Simulation summary

With DFT-PBEsol, we obtain for CsTiO6Cl (P312) (+2.4% biaxial strain in the (0001) plane) a volume of 15.8 Å³ per atom.
With OFR2, we obtain for ScZn2 (P6/mmm) a density of states within about 0.4 eV of the Fermi level of 0.644 states/eV per atom.
With EV93, we obtain for triclinic K4 P2 Pt1 S8 (#2) (remark: doubtful) a hole mass (harmonic mean over directions) of 4.773 m_e.
Calculations on SiGe (P-6m2) (+1% biaxial strain in the (0001) plane) with MACE-MPA-0 (machine-learned potential) yield an energy relative to the unstrained cell of 2.411 meV/atom and a mean in-plane stress, positive in tension of 1.732 GPa.
With DFT-PBEsol, we obtain for monoclinic Ge2 Lu1 O7 Y1 (#5) (remark: doubtful: the cell and its end members may not have kept one structure) an energy of mixing from Lu2Ge2O7 and Y2Ge2O7 in the C2/m structure of -3.011 meV/atom.
Calculations on rhombohedral B2 In1 O6 Sr1 (#148) with DFT-r2SCAN yield a lattice constant a of 5.005 Å, a lattice constant c of 17.29 Å, a density of 4.251 g/cm³ and a mean distance to the nearest neighbour of 1.562 Å.
With SevenNet-l3i5 (machine-learned potential), we obtain for cubic Co1 Ru1 Ta1 Zn1 (#216) a longitudinal speed of sound in a polycrystal of 5.053 km/s, a transverse speed of sound in a polycrystal of 2.050 km/s and an elastic Debye temperature of 286.4 K.
With DFT-PBEsol, we obtain for tetragonal ordered MgSn₀.₅Si₀.₅As₂ (#82) a formation energy of -0.28 eV per atom.
With DFT-PBEsol, we obtain for tetragonal Cu1 La1 Sc2 (#99) an elastic Debye temperature of 241.2 K.
With HISS, we obtain for orthorhombic Rh2 Ta1 (#63) (-1.2% (010) biaxial strain) a volume of 14.6 Å³ per atom.
With DFT-HSE06, we obtain for triclinic ordered MgAs₀.₅P₃.₅ (#1) (+2% (001) biaxial strain) a lattice constant a of 5.238 Å, a lattice constant b of 5.305 Å, a lattice constant c of 7.529 Å, a density of 2.734 g/cm³, a mean distance to the nearest neighbour of 2.289 Å and a shortest distance from As to its first shell of neighbours of 2.301 Å.
With DFT-r2SCAN, we obtain for orthorhombic Br2 Cl1 Fr1 Mn1 (#63) (remark: not the ground state) an electron effective mass of 1.59 electron masses.
With MS-PBEl, we obtain for orthorhombic Co4 Ge4 Lu1 Y1 (#65) (remark: doubtful: it includes the strain energy of another functional's geometry) a formation energy of -0.64 eV per atom.
With DFT-PBEsol, we obtain for hexagonal In1 N2 Si1 Zr4 (#187) a phonon-limited resistivity at 300 K of 32.8 μΩ cm.
Calculations on tetragonal Br1 I1 Li4 O1 (#107) with DFT (LDA) (remark: doubtful: it includes the strain energy of another functional's geometry) yield a formation energy of -1.81 eV per atom.
With DFT-r2SCAN, we obtain for Zr2Pt2GeSi (R3m) a volume of 19.3 Å³ per atom.
Calculations on Hg3Sb2BrCl (P1) with PBEsol+D3(BJ)+SOC (remark: doubtful: it includes the strain energy of another functional's geometry) yield a formation energy of -0.19 eV per atom.
With DFT-PBEsol, we obtain for Sr2SeTe (P4/nmm) a lowest optical phonon at the zone centre (negative if imaginary) of -45.47 cm⁻¹, a mean electronic relative permittivity of 5.739, a long-wavelength refractive index (mean over directions) of 2.396 and a birefringence (extraordinary less ordinary index) of -0.016.
Calculations on cubic Ga1 Ge1 Ru2 (#225) with revTPSS yield a calculated band gap of 0.00 eV.
Calculations on cubic Ba1 Si1 Sr1 (#216) with PET-MAD-S 1.6+D3(BJ) (machine-learned potential) (remark: without LO-TO splitting) yield a highest zone-center phonon of 190 cm⁻¹.
With MACE-MPA-0 (machine-learned potential), we obtain for chalcopyrite magnesium germanium arsenide a volume of 25.6 Å³ per atom.
Calculations on Ga6N3PAs2 (P31m) with DFT-r2SCAN (remark: without LO-TO splitting) yield a highest zone-center phonon of 580 cm⁻¹.
With DFT-r2SCAN, we obtain for rhombohedral Ca2 Ni1 Rh3 (#166) (-1% [1-100] uniaxial strain) a volume of 16.8 Å³ per atom.
With DFT-PBEsol, we obtain for tetragonal At2 Cs2 F2 Pb1 (#139) (1.5 GPa) a volume of 31.9 Å³ per atom.